Simulation summary

| Compound | System | Method | Remark | Result |
|---|---|---|---|---|
| Se–Se pair (neutral atoms, isolated) | lowest-lying state found, rV(r)/(Z_1Z_2) in atomic units | scalar-relativistic r2SCAN | not checked against measurements | interatomic screening function at 0.6 Å separation 0.0378; interatomic screening function at 0.7 Å separation 0.0244; interatomic screening function at 0.8 Å separation 0.0162; interatomic screening function at 0.9 Å separation 0.0112; interatomic screening function at 1 Å separation 0.00796; interatomic screening function at 1.1 Å separation 0.00569 |
| amorphous SiO2 surface bearing 4.1 OH per square nanometre | etch step (*O)3SiF + HF(g) + H2O(g) → (*O)2SiF2 + *OH + H2O(g) (HF breaking the Si-O back bond, with H2O as the proton's relay), one Si at the site coordinated before the step to F at 1.59 Å and O at 1.60, 1.62 and 1.63 Å, 1.45 nm² simulation cell | ωB97M-V//r2SCAN+rVV10 | not checked against measurements; a better way to the gas may need less; one patch of a glass that a learned potential made; one site of one small amorphous model; the reference surface relaxed to a lower form; the surface is metastable, as it has a lower form | desorption energy of the product molecule 0.58 eV |
| a-Al2O3 slab with 7.2 surface OH per nm² | reaction O-H* + AlMe3 → O-AlMe2* + CH4 (AlMe3 = trimethylaluminium) at a full inhibitor layer of aniline (bound by aniline + OH* → C6H6N* + H2O; 4.5 per nm²), lateral cell area 1.11 nm², under 10 Pa of gas | transition-state theory on rev-vdW-DF2//r2SCAN+rVV10 | not checked against measurements; one patch of a glass that a learned potential made; the slab has a lower form; with estimated vibrations | log₁₀ of the net reaction rate per surface site (s⁻¹) at 150 °C, side reactions ignored -13.2; log₁₀ of the net reaction rate per surface site (s⁻¹) at 250 °C, side reactions ignored -11.4; log₁₀ of the net reaction rate per surface site (s⁻¹) at 350 °C, side reactions ignored -10.1 |
| β-Ga2O3 (space group C2/m) doped with 1.6×10²¹ cm⁻³ Br (2.78% substitution on the O sublattice) | periodic array of neutral dopants, site beside 3 Ga (1 of them tetrahedral), at the undoped r2SCAN lattice, no spin-orbit coupling | r2SCAN meta-GGA | not checked against measurements; forms that distort the whole host were lower | relative band velocity at E_F (doped/undoped, with the dopant-array band-folding correction) 0.99; Bloch character of the unfolded band at the Fermi energy 93 %; fraction of the band's weight on bromine at the Fermi surface 1.5 %; site-projected band weight at the Fermi surface (replaced atom, before doping) 1.5 % |
| P42/nmc-phase ZrO2 with 6.25% Ga and 6.25% Sc cation substitution, compensated by vacancies on 3.12% of the O sites | σ = 0, single SQS configuration, Zr28Ga2Sc2O62 | r2SCAN+rVV10 | not checked against measurements | B_VRH 206 GPa; shear modulus (Voigt–Reuss–Hill average) 71 GPa |
| near-interface oxygen vacancy in a-SiO2/a-InGaZnO4, structural model 2 | d = 2.9 Å from interface 1 into a-SiO2, local coordination 2 × Si | HSE06 hybrid DFT | one site in one model | total spin magnetic moment (q = +2) 0.00 μB; d_min(Si–Si) across the vacancy, q = +2 5.62 angstrom |
| gas-phase dissociation PH2(OtBu) → PH(OtBu) + H | - | B2GP-PLYP-D3(BJ)//ωB97X-D3(BJ) | not checked against measurements | bond cleavage energy at 0 K 3.14 eV |
| the gas-phase oxidative addition Ru(dmbd)(CO)2 + HI → RuH(dmbd)I(CO)2 | dmbd: 2,3-dimethylbutadiene | PW6B95-D3(BJ)//ωB97X-D3(BJ) | the same calculation in ωB97M-V missed its lab check on transition metals' reaction enthalpies; a species has a lower, rearranged form; the path may end in a higher isomer of the product | enthalpy change from reactants to products at 298 K -143.5 kJ mol⁻¹ |
| the Σ9 (111)/(-1-15)[1-10] asymmetric tilt grain boundary in bcc Mo | - | r2SCAN + Landauer transport | this method missed its lab check | ASR (area-specific resistance) 1.08 fΩ m²; mean electron reflection probability for incidence from the (111) grain 56.6 %; mean electron reflection probability for incidence from the (-1-15) grain 57.4 %; Landauer G/A 0.5260 ×10¹⁵ S/m² |
| 4H-SiC | interstitial Si (Si_i), spin state with total moment 1 μB for defect charge -1 and 0 μB for defect charge -2 | HSE06 hybrid DFT | one charge is never the lowest (negative U) | mass-weighted displacement ΔQ between charge states -1 and -2 1.42 amu^½ Å; peak atomic displacement for the -1/-2 charge-state pair 0.18 angstrom |
| amorphous phase of In-Ga-Zn-O with 3:2:1 cation stoichiometry | In atom (neighbours O at 2.08, 2.10, 2.17, 2.18 and 2.29 Å; nearest metal In at 3.20 Å; 2.25 Å from the defect) at an O vacancy (charge +1; the missing O was bonded to 3 In and 1 Ga; nearest metals Ga at 1.8 Å, In at 2.3 Å, In at 2.6 Å, In at 2.7 Å and In at 3.7 Å) | r2SCAN meta-GGA | not checked against measurements; a learned potential made the glass; this method's Ga and In couplings were 30 to 70% too small in two measured radicals; the isotropic part lacks core polarization; this form is never the stable one in HSE06 | Fermi contact term for ¹¹⁵In 579 MHz; smallest-magnitude principal value of the ¹¹⁵In hyperfine tensor 560 MHz; ¹¹⁵In hyperfine coupling tensor principal component (intermediate in magnitude) 562 MHz; ¹¹⁵In hyperfine interaction along the principal axis of strongest coupling 616 MHz |
| NiSi(111) slab with one Sn atom substituted at the Ni site 1.7 Å below its Ni/Si-terminated surface | lattice constants ordered b < a < c, tin displaced from the site upon relaxation | RPBE on rescaled rev-vdW-DF2 geometries | the same calculation in rev-vdW-DF2 missed its lab check on pure metals; metastable, as the impurity lies over 1 eV lower away from the site | substitution energy (Sn taken from solid α-Sn, Ni returned to ferromagnetic solid Ni) 2.73 eV |